First-principles data

## TaZrScO6(100) (P42nm, tetragonal), 9.6 Å film
PBEsol results
electron affinity χ: 4.17 eV

## In4AlN3P2 (R3m), (11-20) surface, 3.7 Å film
PBEsol results
electron affinity χ: 3.77 eV

## TiRbSe2, (001)-cut slab, about 8 Å thick (on the ordered crystal's own axes), with Te for the outermost Se
BLYP results
electron affinity χ: 3.81 eV

## Nb2Na2Se3S(11-20) (P3m1, trigonal), 5.2 Å film
WC results
electron affinity χ: 4.07 eV

## B3PAsSb(010) (Cm, monoclinic), 3.4 Å film
r2SCAN results
electron affinity χ: 4.16 eV

## ScSe2, (001)-cut slab, about 10 Å thick, with S for the outermost Se
PBEsol results
electron affinity χ: 4.51 eV

## Mo2SeTe3 (C2/m), sheet, 2 layers
LDA results
electron affinity χ: 4.32 eV

## CrInS3, Cl at the S position (Cl_S) (next to 1 Cr and 2 In) in a sheet, 1 in 12
vdW-DF-C09 results
remark: doubtful
electron affinity χ: 4.82 eV

## NaClF2 (R-3m), (10-10) surface, 6.5 Å film
PBEsol results
electron affinity χ: 4.85 eV

## NiBaO2(100) (Cmcm, orthorhombic), 5.6 Å film
HSE06 results
electron affinity χ: 1.85 eV

## YCuSe2 (P3m1), (11-20) surface, 8.1 Å film
AM05 results
electron affinity χ: 3.02 eV

## InCl3, two-dimensional crystal
HSE06 results
electron affinity χ: 3.78 eV

## Zn4BeS5(100) (I-4m2, tetragonal), 3.7 Å film
PBEsol results
electron affinity χ: 3.08 eV

## MoLu2O6(101) (I-42m, tetragonal), 15.4 Å film
WC results
electron affinity χ: 3.19 eV

## CdZn4SeTe4 (Imm2), (100) surface, 8.6 Å film
rev-vdW-DF2 results
electron affinity χ: 3.66 eV

## Ga3Al2As4Sb (Cm), (010) surface, 8.2 Å film
HSE06 results
electron affinity χ: 3.87 eV